Simulation summary

- C vacancy with added H near the interface of nitrided SiO2 on the polar faces of 4H-SiC, 3.8 Å into 4H-SiC from interface 1, Si face (0001) of 4H-SiC against nitrided SiO2: TASK (remark: one site in one model; shallow levels aren't counted; the passivant doesn't stay bonded at the defect; the defect moves or rebonds away from this site) stable charge with the Fermi level at the VBM of 4H-SiC 3 e, stable charge with the Fermi level at the CBM of 4H-SiC -1 e
- bilayer of GaSe-type GaInS2 (S-In-Ga-S from the bottom) on SnSe2 in AbC BccB stacking, bottom-up stacking notation, uppercase anions, strained into a commensurate 1×1 cell: rev-vdW-DF2 (remark: not checked against measurements) valence band maximum relative to the vacuum above -5.758 eV, conduction band minimum relative to the vacuum above -5.157 eV
- N2O adsorbed on the bare (111) facet of Pd, adsorbed without dissociation, 0.95/nm²: r²SCAN+rVV10 (remark: this method missed its lab check) adsorption energy (negative if bound) -0.41 eV
- 4H-carborundum, Al_Si-Mg_Si pair, 4H polytype, charge -1, spin 1, on the hexagonal site of Si and the quasi-cubic site of Si, about Cs symmetry, nucleus: Si with 4 C at 1.82 to 1.90 Å, 1.82 Å from the atom with the most spin, mean of 2 alike: HSE06 (remark: the isotropic part lacks core polarization) principal ²⁹Si hyperfine value (smallest in size) 14.3 MHz, principal ²⁹Si hyperfine value (middle in size) 14.6 MHz, principal ²⁹Si hyperfine value (largest in size) 15.3 MHz